| crystal | case | functional | remark | result |
|---|---|---|---|---|
| amorphous gallium zinc oxide with an atomic Ga:Zn ratio of 1:2 | O atom (bonded to 1 Ga and 2 Zn; 3.30 Å from the defect) at an O vacancy (charge 0; the missing O was bonded to 1 Ga and 3 Zn; nearest metals Zn at 1.6 Å, Zn at 1.7 Å, Ga at 1.8 Å, Zn at 2.3 Å and Zn at 3.5 Å) | r2SCAN meta-GGA | not checked against measurements; a learned potential made the glass; with the core hole its sign may differ | ΔEB(O 1s, initial state) with respect to the pristine-film O average 0.30 eV; O 1s BE shift (initial state only, same atom, defective minus pristine) -0.06 eV |
| amorphous InGaZnO_x (In/Ga/Zn molar ratio 1/3/2) | O atom (bonded to 2 Ga and 2 Zn; 3.24 Å from the defect) at an O vacancy (charge +2; the missing O was bonded to 1 In, 1 Ga and 2 Zn; nearest metals Ga at 1.9 Å, Zn at 2.3 Å, Zn at 2.3 Å, In at 2.8 Å and Zn at 3.4 Å) | r2SCAN meta-GGA | not checked against measurements; a learned potential made the glass; without the cell's charged background, about 0.2 eV higher per unit of positive charge; with the core hole its sign may differ | ΔEB(O 1s, initial state) with respect to the pristine-film O average 0.67 eV; O 1s BE shift (initial state only, same atom, defective minus pristine) -0.27 eV |
| amorphous In-Ga oxide (In:Ga = 3:1) | O atom (neighbours Ga at 1.97 Å (which has 6 O), In at 2.10 Å (5 O), In at 2.19 Å (6 O), In at 2.29 Å (6 O)), defect-free, quenched sample 7 | r2SCAN meta-GGA | not checked against measurements; a learned potential made the glass | ΔEB(O 1s, initial state) with respect to the pristine-film O average 0.22 eV |
| amorphous InGaZnO_x (In/Ga/Zn molar ratio 2/1/2) | O atom (bonded to 2 In, 1 Ga and 1 Zn; 3.18 Å from the defect) at an O vacancy (charge 0; the missing O was bonded to 2 In and 1 Zn; nearest metals In at 1.7 Å, In at 1.9 Å, Zn at 2.0 Å, Zn at 2.9 Å and Ga at 3.6 Å) | r2SCAN meta-GGA | not checked against measurements; a learned potential made the glass; with the core hole its sign may differ | ΔEB(O 1s, initial state) with respect to the pristine-film O average -0.37 eV; O 1s BE shift (initial state only, same atom, defective minus pristine) 0.10 eV |
| amorphous InGaZnO_x (In/Ga/Zn molar ratio 1/3/6) | O atom (bonded to 2 Ga and 1 Zn; 3.65 Å from the defect) at interstitial H (charge -1; as a hydroxyl; nearest metals Ga at 2.5 Å, Zn at 2.7 Å, Ga at 2.8 Å, Zn at 2.9 Å and In at 2.9 Å) | r2SCAN meta-GGA | not checked against measurements; a learned potential made the glass; metals trap two of the electrons, and in HSE06 such forms are almost never as stable as charge +1; includes a lasting rearrangement of the glass; without the cell's charged background, about 0.2 eV higher per unit of positive charge; with the core hole its sign may differ | ΔEB(O 1s, initial state) with respect to the pristine-film O average -0.09 eV; O 1s BE shift (initial state only, same atom, defective minus pristine) 0.08 eV |
| amorphous In-Ga-Zn oxide (In:Ga:Zn = 4:1:1) | O atom (bonded to 2 In and 1 Zn; 3.40 Å from the defect) at interstitial H (charge -1; as H on metal; nearest metals Zn at 1.6 Å, In at 2.4 Å, Ga at 2.9 Å, In at 3.0 Å and In at 3.0 Å) | r2SCAN meta-GGA | not checked against measurements; a learned potential made the glass; usually not the lowest form at this charge; without the cell's charged background, about 0.2 eV higher per unit of positive charge; with the core hole its sign may differ | ΔEB(O 1s, initial state) with respect to the pristine-film O average -0.51 eV; O 1s BE shift (initial state only, same atom, defective minus pristine) 0.09 eV |
| glassy In2O3 | O atom (bonded to 4 In; 2.63 Å from the defect) at an O vacancy holding one H (charge +1; as H on metal; the missing O was bonded to 4 In; nearest metals In at 2.3 Å, In at 2.4 Å, In at 2.5 Å, In at 2.6 Å and In at 3.5 Å) | r2SCAN meta-GGA | not checked against measurements; a learned potential made the glass; without the cell's charged background, about 0.2 eV higher per unit of positive charge; with the core hole its sign may differ | ΔEB(O 1s, initial state) with respect to the pristine-film O average 0.22 eV; O 1s BE shift (initial state only, same atom, defective minus pristine) 0.38 eV |
| amorphous indium zinc oxide with an atomic In:Zn ratio of 1:2 | O atom (bonded to 2 In and 2 Zn; 2.52 Å from the defect) at an O vacancy with one H 2.4 Å away (charge -1; as H on metal; the missing O was bonded to 2 In and 2 Zn; the metals nearest to the vacant site are In at 1.8 Å, Zn at 2.2 Å, In at 2.4 Å, Zn at 2.4 Å and Zn at 3.5 Å) | r2SCAN meta-GGA | not checked against measurements; a learned potential made the glass; it may ionize in a larger cell; metals trap two of the electrons, and in HSE06 such forms are almost never as stable as charge +1; without the cell's charged background, about 0.2 eV higher per unit of positive charge; with the core hole its sign may differ | ΔEB(O 1s, initial state) with respect to the pristine-film O average 0.15 eV; O 1s BE shift (initial state only, same atom, defective minus pristine) 0.26 eV |
| amorphous In-Ga-Zn oxide (In:Ga:Zn = 2:1:3) | O atom (neighbours Zn at 1.88 Å (which has 4 O), Zn at 1.91 Å (4 O), Zn at 1.93 Å (4 O); 2.98 Å from the defect) at an O vacancy (charge 0; the missing O was bonded to 2 In, 1 Ga and 1 Zn; nearest metals In at 2.3 Å, In at 2.4 Å, Zn at 2.5 Å, Ga at 3.0 Å and Zn at 3.2 Å) | r2SCAN meta-GGA | not checked against measurements; a learned potential made the glass; with the core hole its sign may differ | ΔEB(O 1s, initial state) with respect to the pristine-film O average -0.62 eV; O 1s BE shift (initial state only, same atom, defective minus pristine) -0.49 eV |
| amorphous InGaZnO_x (In/Ga/Zn molar ratio 10/1/1) | O atom (bonded to 2 In and 1 Zn; to 2 In, 1 Ga and 1 Zn without the defect; 2.52 Å from the defect) at interstitial H (charge +1; as a hydroxyl; nearest metals In at 2.8 Å, Zn at 2.8 Å, In at 2.9 Å, Ga at 3.4 Å and In at 3.7 Å) | r2SCAN meta-GGA | not checked against measurements; a learned potential made the glass; includes a lasting rearrangement of the glass; without the cell's charged background, about 0.2 eV higher per unit of positive charge; with the core hole its sign may differ | ΔEB(O 1s, initial state) with respect to the pristine-film O average -0.26 eV; O 1s BE shift (initial state only, same atom, defective minus pristine) -0.71 eV |
| amorphous gallium zinc oxide with an atomic Ga:Zn ratio of 1:1 | O atom (bonded to 1 Ga and 3 Zn; 3.57 Å from the defect) at an O vacancy holding one H (charge -1; as H on metal; the missing O was bonded to 1 Ga and 3 Zn; nearest metals Zn at 1.7 Å, Zn at 1.9 Å, Ga at 2.2 Å, Zn at 2.6 Å and Ga at 3.2 Å) | r2SCAN meta-GGA | not checked against measurements; a learned potential made the glass; metals trap two of the electrons; without the cell's charged background, about 0.2 eV higher per unit of positive charge; with the core hole its sign may differ | ΔEB(O 1s, initial state) with respect to the pristine-film O average -0.30 eV; O 1s BE shift (initial state only, same atom, defective minus pristine) -0.45 eV |
| glassy Ga2O3 | O atom (neighbours Ga at 1.81 Å (which has 4 O), Ga at 1.85 Å (4 O), Ga at 2.01 Å (4 O); 2.46 Å from the defect) at an O vacancy with one H 2.1 Å away (charge -1; as H on metal; the missing O was bonded to 3 Ga; the metals nearest to the vacant site are Ga at 1.4 Å, Ga at 1.6 Å, Ga at 2.2 Å, Ga at 3.2 Å and Ga at 3.6 Å) | r2SCAN meta-GGA | not checked against measurements; a learned potential made the glass; metals trap two of the electrons; without the cell's charged background, about 0.2 eV higher per unit of positive charge; with the core hole its sign may differ | ΔEB(O 1s, initial state) with respect to the pristine-film O average -0.45 eV; O 1s BE shift (initial state only, same atom, defective minus pristine) -0.72 eV |
| amorphous In-Zn oxide (In:Zn = 2:1) | O atom (bonded to 4 In; 3.93 Å from the defect) at interstitial H (charge +1; as a hydroxyl; nearest metals Zn at 2.3 Å, Zn at 2.4 Å, In at 2.7 Å, Zn at 2.9 Å and In at 2.9 Å) | r2SCAN meta-GGA | not checked against measurements; a learned potential made the glass; without the cell's charged background, about 0.2 eV higher per unit of positive charge; with the core hole its sign may differ | ΔEB(O 1s, initial state) with respect to the pristine-film O average -0.14 eV; O 1s BE shift (initial state only, same atom, defective minus pristine) 0.12 eV |
| amorphous indium gallium oxide with an atomic In:Ga ratio of 1:2 | O atom (bonded to 1 In and 2 Ga; 2.75 Å from the defect) at an O vacancy holding two H (charge +2; as one H on metal and a hydroxyl; the missing O was bonded to 2 Ga; nearest metals Ga at 1.8 Å, Ga at 2.0 Å, Ga at 2.7 Å, In at 3.3 Å and In at 3.5 Å) | r2SCAN meta-GGA | not checked against measurements; a learned potential made the glass; without the cell's charged background, about 0.2 eV higher per unit of positive charge; with the core hole its sign may differ | ΔEB(O 1s, initial state) with respect to the pristine-film O average 0.25 eV; O 1s BE shift (initial state only, same atom, defective minus pristine) 0.19 eV |
| amorphous gallium zinc oxide with an atomic Ga:Zn ratio of 5:1 | O atom (bonded to 3 Ga; 3.26 Å from the defect) at an O vacancy (charge +2; the missing O was bonded to 2 Ga and 1 Zn; nearest metals Ga at 1.8 Å, Zn at 2.4 Å, Ga at 2.5 Å, Ga at 3.2 Å and Ga at 3.5 Å) | r2SCAN meta-GGA | not checked against measurements; a learned potential made the glass; without the cell's charged background, about 0.2 eV higher per unit of positive charge; with the core hole its sign may differ | ΔEB(O 1s, initial state) with respect to the pristine-film O average 0.02 eV; O 1s BE shift (initial state only, same atom, defective minus pristine) -0.19 eV |
| amorphous indium gallium oxide with an atomic In:Ga ratio of 1:1 | O atom (bonded to 3 In and 1 Ga; 3.14 Å from the defect) at an O vacancy with one H 2.5 Å away (charge -1; as H on metal; the missing O was bonded to 3 In; the metals nearest to the vacant site are In at 1.6 Å, In at 1.9 Å, In at 2.2 Å, Ga at 3.2 Å and In at 3.5 Å) | r2SCAN meta-GGA | not checked against measurements; a learned potential made the glass; metals trap two of the electrons, and in HSE06 such forms are almost never as stable as charge +1; without the cell's charged background, about 0.2 eV higher per unit of positive charge; with the core hole its sign may differ | ΔEB(O 1s, initial state) with respect to the pristine-film O average -0.01 eV; O 1s BE shift (initial state only, same atom, defective minus pristine) -0.12 eV |